{"compound": "pyrite-type osmium diselenide", "method": "r2SCAN+rVV10", "heat of formation [eV atom⁻¹]": -0.29, "lab value": "formation enthalpy -120.1 kJ/mol, or -0.4149 eV/atom (298.15 K)"}
{"compound": "GaSnSb", "space_group": "P63/mmc", "system": "(10-12) surface", "method": "r2SCAN+rVV10", "remark": "perhaps lowered by a distortion", "surface energy [J/m^2]": 0.73}
{"compound": "Ru3Rh", "space_group": "P63/mmc", "system": "(0001) surface", "method": "r2SCAN meta-GGA", "surface energy [J/m^2]": 2.30}
{"compound": "Al1 Mn3", "space_group": "#221", "method": "r2SCAN meta-GGA", "heat of formation [eV atom⁻¹]": -0.14}
{"compound": "O5 Sr3 Ta1", "space_group": "#127", "method": "r2SCAN meta-GGA", "remark": "the magnetic order is undecided", "magnetic moment per atom [μB/atom]": 0.00}
{"compound": "Fe1 La2 Ni1 Si2", "space_group": "#115", "method": "r2SCAN meta-GGA", "heat of formation [eV atom⁻¹]": -0.63}
{"compound": "Ca1 Cu3 O4", "space_group": "#10", "method": "r2SCAN+U", "heat of formation [eV atom⁻¹]": -1.41}
{"compound": "Bi1 Cu3 O4", "space_group": "#2", "method": "r2SCAN+rVV10", "heat of formation [eV atom⁻¹]": -0.82}
{"compound": "Al3 H4 Ni1 O8", "space_group": "#31", "system": "double counting: following, kelvin: 600", "method": "PBEsol+DMFT at 600 K, paramagnetic", "PM-phase electronic gap within DMFT [eV]": 0.3, "max. long-lived local moment m_z (DMFT, PM phase) [μ_B]": 1.00, "maximum DMFT instantaneous local moment √⟨m_z²⟩ [μ_B]": 1.33}
{"compound": "B8 Nb3 Sc1", "space_group": "#191", "system": "plane: (0 0 1), along: 1 0 0", "method": "r2SCAN meta-GGA", "ideal strength τ_max for (001)[100] shear [GPa]": 40.1, "shear strain corresponding to the ideal shear strength [%]": 30}
{"compound": "Ge1 S6 Sb2 Ti1", "space_group": "#182", "system": "no spin", "method": "optB86b-vdW", "cell volume per atom [Å^3/atom]": 23.6}
{"compound": "ScVO3", "space_group": "R-3", "method": "r2SCAN meta-GGA", "bulk modulus K [GPa]": 203}
{"compound": "Nd3 Pr1", "space_group": "#139", "method": "r2SCAN meta-GGA", "remark": "4f levels left out", "computed energy band gap [eV]": 0.00}
{"compound": "C1 Cu1 Ge1", "space_group": "#143", "method": "r2SCAN meta-GGA", "mass density [g cm⁻³]": 5.20, "ΔE vs. competing phases [meV atom⁻¹]": 115, "E_coh [eV atom⁻¹]": 5.01, "density of states at the Fermi level [per eV per atom]": 0.16}
{"compound": "S5 Ta2", "space_group": "#11", "method": "r2SCAN+rVV10", "heat of formation [eV atom⁻¹]": -1.04}
{"compound": "chromium nitride (CrN)", "space_group": "#187", "system": "(20-21) face", "method": "r2SCAN meta-GGA", "surface energy [J/m^2]": 1.56}